Simulation summary

rutile SnO2, Cd_Sn, charge -1, spin 1/2, about C2h symmetry, nucleus: Sn with 6 O at 1.99 to 2.08 Å, 2.04 Å from the atom with the most spin, mean of 2 alike / DD-PBE0 on HSE06 geometries (remark: the isotropic part lacks core polarization) / Fermi contact term of the ¹¹⁹Sn hyperfine interaction: 162 MHz / anisotropic part (A∥ − a)/2 of the ¹¹⁹Sn hyperfine interaction: 1.00 MHz
low-density amorphous InGaZnO4 (4.75 g/cm³), O atom (bonded to 1 In, 1 Ga and 1 Zn; 3.06 Å from the defect) at an O vacancy (charge 0; the missing O was bonded to 2 In and 1 Ga; nearest metals Ga at 1.4 Å, In at 2.0 Å, In at 2.0 Å, Ga at 3.1 Å and Zn at 3.1 Å) / HSE06 on r2SCAN geometries (remark: such values missed their lab check; a learned potential made the glass) / nuclear quadrupole coupling constant C_Q of ¹⁷O: 5.67 MHz
reaction Hf(N(CH3)2)2(NH3)(Cp)* → Hf(N(CH3)2)(NH3)(Cp)* + N(CH3)2* on Hf/N-terminated HfN(100) / r2SCAN+rVV10//rev-vdW-DF2 (remark: the same calculation in rev-vdW-DF2 missed its lab check; the barrier may be too low, as DFT didn't follow the whole path) / activation energy (Ea) relative to the adsorbed reactant state: 0.89 eV
wurtzite-type GaN with magnesium substituted on 4.17% and germanium on 4.17% of the cation sites, zero stress, single Ga44Mg2Ge2N48 SQS, homogeneous polarization switching via the nonpolar h-BN-like phase / r2SCAN+rVV10 / mean anion displacement relative to the cations: 1.274 angstrom / effective charge of an anion over its travel: -2.97 e
Si2H6 adsorbed on Si-terminated PtSi(011) (axes b < a < c) precovered with 15.8 Si per nm², 1.58 nm² cell / rev-vdW-DF2 (remark: the search may have missed a lower arrangement of the layer) / longest Si-H bond length in the adsorbate: 1.50 angstrom / intra-adsorbate Si–Si bond length: 2.35 angstrom
Ti3SiC2 (space group P6_3/mmc, no. 194), indium diffusion by exchange with a vacancy, substitutional on the Si site, paired with V_Si / PBEsol on r2SCAN geometries (remark: the same calculation in r2SCAN missed its lab check; diffusion in real samples may be far faster) / activation energy of diffusion with equilibrium vacancies, referenced to bulk Si: 3.42 eV
InP(110) (clean surface), Si atom (in Cl3Si; bonded to 3 Cl, and to P of the surface) of reacted SiCl4 (split into Cl3Si (on P) and Cl (on In)), surface concentration Γ = 0.68 nm⁻² / PBEsol ΔSCF on r2SCAN+rVV10 geometries (remark: not checked against measurements; other products may be lower) / Si 2p3/2 core-level shift with respect to Si bound to 4 Cl atoms in gaseous SiCl4: -2.32 eV
borosilicate glass with an atomic ratio B:Si = 4:15 (modeled as Si30B8O72), reaction Si-O + H2 → Si-H + H-O of one molecule with one Si-O bond, one representative site, d(Si–O) = 1.63 Å, ∠Si–O–Si = 124°, attacked Si bound to 4 O, leaving O to 2 Si / transition-state theory on r2SCAN+rVV10 (remark: not checked against measurements; the glass is a bond-switching model; no tunnelling or back reaction) / log10(A/s⁻¹) at 25 °C (ZPE term included in A): 8.4 / base-10 logarithm of the unimolecular rate constant in s⁻¹ for reaction of the pre-reactive complex at 400 °C: -12.3 / log10(r/s⁻¹) for the per-bond rate r at 400 °C and an equilibrium gas pressure of 1 bar: -14.2 / log10(A/s⁻¹) at 400 °C (ZPE term included in A): 8.6 / base-10 logarithm of the unimolecular rate constant in s⁻¹ for reaction of the pre-reactive complex at 900 °C: -3.5 / log10(r/s⁻¹) for the per-bond rate r at 900 °C and an equilibrium gas pressure of 1 bar: -5.3
dissociation of adsorbed CHC(C)NH into adsorbed CHC(C)N and H on the Co/Si-terminated CoSi2(110) surface / rev-vdW-DF2 (remark: this method missed its lab check) / activation energy (Ea) relative to the adsorbed reactant state: 0.99 eV
Sr/Ta-codoped HfO2 in the antipolar Pbca phase, 6.25 cation% Sr and 12.5 cation% Ta, 0 GPa, Hf26Ta4Sr2O64 quasirandom supercell, single configuration / r2SCAN+rVV10 / effective coordination number of O: 3.3 / mean bond length at O sites: 2.121 angstrom
a free-standing (101) film of 6 cation layers cut from anatase (I41/amd) TiO2, 2×1 cell, bare, doped with 2 Nd for Ti and 1 O vacancy per 39 Å² cell, dopants in the outermost cation layer / r2SCAN+rVV10 (remark: not checked against measurements) / average change in bond vectors upon doping, cation layer 1 counted from the surface near the dopants: 0.90 angstrom / average change in bond vectors upon doping, cation layer 2 counted from the surface near the dopants: 0.29 angstrom / average change in bond vectors upon doping, cation layer 3 counted from the surface near the dopants: 0.09 angstrom / average change in bond vectors upon doping, cation layer 4 counted from the surface near the dopants: 0.04 angstrom / average change in bond vectors upon doping, cation layer 5 counted from the surface near the dopants: 0.02 angstrom / average change in bond vectors upon doping, cation layer 6 counted from the surface near the dopants: 0.01 angstrom
rhombohedral AlLaO3, Ca_La, spin magnetic moments of 2 and 1 μB in charge states +1 and 0, respectively / DD-r2SCAN (remark: such values missed their lab check) / vertical photoluminescence energy for electron capture at charge +1: 4.49 eV / optical ionization energy (vertical) for hole detrapping from charge +1: 1.75 eV